{"compound": "alpha-calcium pentafluoroaluminate", "method": "r2SCAN", "ratio of bulk modulus to shear modulus": 2.12, "longitudinal acoustic velocity [km/s]": 6.88, "sound velocity vT (shear mode) [km/s]": 3.70, "mean sound speed [km/s]": 4.13, "characteristic Debye temperature Θ [K]": 523, "minimum lattice thermal conductivity [W/(m·K)]": 1.4}
{"compound": "Dy2Fe17C3", "space_group": "R-3m", "method": "r2SCAN", "remark": "metallic, and in good metals electrons carry most of the heat", "ratio of bulk modulus to shear modulus": 1.88, "longitudinal acoustic velocity [km/s]": 5.76, "sound velocity vT (shear mode) [km/s]": 3.22, "mean sound speed [km/s]": 3.58, "characteristic Debye temperature Θ [K]": 460, "minimum lattice thermal conductivity [W/(m·K)]": 1.3}
{"compound": "Heusler Fe2TiSn", "space_group": "Fm-3m", "method": "r2SCAN", "ratio of bulk modulus to shear modulus": 1.78, "longitudinal acoustic velocity [km/s]": 5.38, "sound velocity vT (shear mode) [km/s]": 3.05, "mean sound speed [km/s]": 3.39, "characteristic Debye temperature Θ [K]": 415, "minimum lattice thermal conductivity [W/(m·K)]": 1.1}
{"compound": "sodium metaborate (NaBO2)", "space_group": "R-3c", "method": "r2SCAN", "ratio of bulk modulus to shear modulus": 2.36, "longitudinal acoustic velocity [km/s]": 5.75, "sound velocity vT (shear mode) [km/s]": 2.99, "mean sound speed [km/s]": 3.35, "characteristic Debye temperature Θ [K]": 452, "minimum lattice thermal conductivity [W/(m·K)]": 1.3}
{"compound": "La6BiSb5", "space_group": "C2/m", "method": "r²SCAN+rVV10", "remark": "metallic, and in good metals electrons carry most of the heat", "ratio of bulk modulus to shear modulus": 1.72, "longitudinal acoustic velocity [km/s]": 3.92, "sound velocity vT (shear mode) [km/s]": 2.25, "mean sound speed [km/s]": 2.49, "characteristic Debye temperature Θ [K]": 227, "minimum lattice thermal conductivity [W/(m·K)]": 0.44}
{"compound": "NH4MnAs3S6", "space_group": "R3", "method": "r2SCAN", "ratio of bulk modulus to shear modulus": 1.74, "longitudinal acoustic velocity [km/s]": 3.60, "sound velocity vT (shear mode) [km/s]": 2.05, "mean sound speed [km/s]": 2.28, "characteristic Debye temperature Θ [K]": 258, "minimum lattice thermal conductivity [W/(m·K)]": 0.62}
{"compound": "VPt6Sn", "space_group": "P4/mmm", "method": "r2SCAN", "remark": "metallic, and in good metals electrons carry most of the heat", "ratio of bulk modulus to shear modulus": 3.03, "longitudinal acoustic velocity [km/s]": 4.34, "sound velocity vT (shear mode) [km/s]": 2.08, "mean sound speed [km/s]": 2.34, "characteristic Debye temperature Θ [K]": 279, "minimum lattice thermal conductivity [W/(m·K)]": 0.76}
{"compound": "NaMgCoH6", "space_group": "F-43m", "method": "r2SCAN", "ratio of bulk modulus to shear modulus": 1.44, "longitudinal acoustic velocity [km/s]": 6.50, "sound velocity vT (shear mode) [km/s]": 3.90, "mean sound speed [km/s]": 4.32, "characteristic Debye temperature Θ [K]": 647, "minimum lattice thermal conductivity [W/(m·K)]": 2.0}
{"compound": "BiMnAlO5", "space_group": "Pbam", "method": "r²SCAN+U", "ratio of bulk modulus to shear modulus": 2.03, "longitudinal acoustic velocity [km/s]": 6.67, "sound velocity vT (shear mode) [km/s]": 3.64, "mean sound speed [km/s]": 4.06, "characteristic Debye temperature Θ [K]": 542, "minimum lattice thermal conductivity [W/(m·K)]": 1.6}
{"compound": "EuHg3", "space_group": "P63/mmc", "method": "r2SCAN", "remark": "metallic, and in good metals electrons carry most of the heat", "ratio of bulk modulus to shear modulus": 3.22, "longitudinal acoustic velocity [km/s]": 2.22, "sound velocity vT (shear mode) [km/s]": 1.04, "mean sound speed [km/s]": 1.17, "characteristic Debye temperature Θ [K]": 118, "minimum lattice thermal conductivity [W/(m·K)]": 0.27}
{"compound": "EuAu", "space_group": "Pnma", "method": "r2SCAN", "remark": "metallic, and in good metals electrons carry most of the heat", "ratio of bulk modulus to shear modulus": 2.51, "longitudinal acoustic velocity [km/s]": 2.73, "sound velocity vT (shear mode) [km/s]": 1.39, "mean sound speed [km/s]": 1.56, "characteristic Debye temperature Θ [K]": 155, "minimum lattice thermal conductivity [W/(m·K)]": 0.34}
{"compound": "MgIrF6", "space_group": "P312", "method": "r2SCAN", "ratio of bulk modulus to shear modulus": 2.01, "longitudinal acoustic velocity [km/s]": 4.50, "sound velocity vT (shear mode) [km/s]": 2.46, "mean sound speed [km/s]": 2.75, "characteristic Debye temperature Θ [K]": 359, "minimum lattice thermal conductivity [W/(m·K)]": 1.0}